DFT results

[r²SCAN] interstitial Y in a-C:H (36 at.% H), q = +1, average of the lowest-energy sites of the cells (remark: this method missed its lab check; the glass is a bond-switching model; an electronic state is unsure): distance from Y to its nearest atom = 2.29 Å